Computed values

compound  system  method  remark  result
reaction Cu(hfac)(vtms)* → Cu(vtms)* + hfac* on Al-terminated θ-CuAl2(001) precovered with 21.9 Cu per nm²  1.83 nm² cell, hfac: hexafluoroacetylacetonate, vtms: vinyltrimethylsilane, SiC5H12  r2SCAN+rVV10//rev-vdW-DF2  the same calculation in rev-vdW-DF2 missed its lab check on clean surfaces' barriers; the surface itself rearranges; the layer rearranges into a lower form than its reference; it may split as it lands; the saddle has no imaginary mode on a rigid slab; counts from the reactant's rearranged layer; the layer is metastable  barrier height from the adsorbed reactant to the transition state 0.16 eV
the reaction CH3C(C)CH* → CH3CC* + CH* on Al/Co-terminated CoAl(110)  -  optB88-vdW//rev-vdW-DF2  the same calculation in rev-vdW-DF2 missed its lab check  barrier height from the adsorbed reactant to the transition state 0.72 eV
*CHCO → *CHC + *O over Cu(111)  -  RPBE//rev-vdW-DF2  -  barrier height from the adsorbed reactant to the transition state 2.72 eV
decomposition of H2* to 2 H* on Si-terminated CoSi2(111)  -  r2SCAN+rVV10//rev-vdW-DF2  the same calculation in rev-vdW-DF2 missed its lab check; the saddle is mainly another motion than the bond's breaking  barrier height from the adsorbed reactant to the transition state 0.40 eV; TS energy vs. gas-phase reactant 0.36 eV
splitting of RuH(PF2)2(PF3)2* into co-products RuH(PF2)(PF3)2* and PF2* on the (0001) face of ruthenium  -  optB88-vdW//rev-vdW-DF2  the same calculation in rev-vdW-DF2 missed its lab check; a bond is so stretched that an adsorbate may be little more than its pieces; the saddle has no imaginary mode on a rigid slab; the path may not begin at the reactant's pose  barrier height from the adsorbed reactant to the transition state 0.16 eV
reaction cyclo[C(CH2CH3)CHCH(O)CHCHCH]* → PhEt* + O* on Mo(111)  PhEt: ethylbenzene  RPBE//rev-vdW-DF2  -  barrier height from the adsorbed reactant to the transition state 0.28 eV
formation of MoO(NH)* and OH* from MoO(NH)(OH)* on the Mo/N-terminated (001) facet of β-phase Mo2N  -  RPBE//rev-vdW-DF2  the program warned about an electronic state  barrier height from the adsorbed reactant to the transition state 0.50 eV
*SiH3Cl → *SiH3 + *Cl on TaSi2(10-12) (Si-terminated)  -  RPBE//rev-vdW-DF2  it probably has a faster way to split  barrier height from the adsorbed reactant to the transition state 0.27 eV; TS energy vs. gas-phase reactant 0.08 eV
H2(ads) → 2 H(ads) on Rh(111) with 9.9 preadsorbed O atoms per nm²  surface cell area 1.01 nm²  r2SCAN+rVV10//rev-vdW-DF2  the same calculation in rev-vdW-DF2 missed its lab check on clean surfaces' barriers; the layer rearranges into a higher form than its reference, and a lower one may exist; the search may have missed a lower arrangement of the layer; getting through the layer probably has a higher barrier; the slab's lower magnetic state isn't used  barrier height from the adsorbed reactant to the transition state 0.23 eV; Ea,rev (from separately adsorbed products) 0.47 eV; TS energy vs. gas-phase reactant 0.15 eV
conversion of BH2N(C(CH3)(NCH(CH3)2))(CH(CH3)2) adsorbed on Co(0001) into surface-bound BHN(C(CH3)(NCH(CH3)2))(CH(CH3)2) and one hydrogen adatom  -  optB88-vdW//rev-vdW-DF2  the same calculation in rev-vdW-DF2 missed its lab check  barrier height from the adsorbed reactant to the transition state 0.50 eV; TS energy vs. gas-phase reactant -1.78 eV
the reaction Ni(iPr-amd)* → Ni* + iPr-amd* on Si-terminated NiSi2(111)  iPr-amd: N,N'-diisopropylacetamidinate  optB88-vdW//rev-vdW-DF2  the same calculation in rev-vdW-DF2 missed its lab check; the surface itself rearranges; the barrier may be too low, as DFT didn't follow the whole path  barrier height from the adsorbed reactant to the transition state 1.46 eV
reaction Mo(N(CH3)2)* → Mo(CH3NCH2)* + H* on Si-terminated Mo5Si3(110)  -  rev-vdW-DF2  this method missed its lab check; the barrier may be too low, as DFT didn't follow the whole path  barrier height from the adsorbed reactant to the transition state 0.80 eV